Ti3Ru2Cu (P4/mmm), (110) surface, 8.6 Å film
functional: GGA-PBEsol
surface energy: 2.4 J/m²

SiO2 (P212121)
functional: r²SCAN
theoretical band gap: 6.3 eV
experimental value: SiO2 (amorphous): band gap 8.9 eV (approximate)

SrCaIrAuIn4 (P1)
functional: HISS
density of states within about 0.4 eV of the Fermi level: 0.359 states/eV per atom

Nb5TiC6 (C2/m)
functional: GGA-PBEsol
lowest optical phonon at the zone centre (negative if imaginary): 138.9 cm⁻¹

Ti2Co2NiSi4 (P-3m1)
functional: r2SCAN+rVV10
formation energy: -0.5 eV per atom

Pd2MgAl (P4/mmm)
functional: PET-OMAD-S (machine-learned potential)
volume: 15 Å³ per atom

Sr4CaS5 (I4/mmm), (100) surface, 4.2 Å film
functional: HSE
theoretical smallest direct gap: 3.571 eV

wolframite-type ScTaO4 (P2/c), In_Ta, 1 in 8
functional: r²SCAN
net spin moment of the cell: 2 μB
largest spin moment on one atom: 0.749 μB